We ran WC on ZnCdSe4 (P21/c) (remark: doubtful: it includes the strain energy of another functional's geometry) and found that its ΔH_mix relative to CdSe₂ (Pa-3) and ZnSe₂ (Pa-3) is 3.233 meV/atom.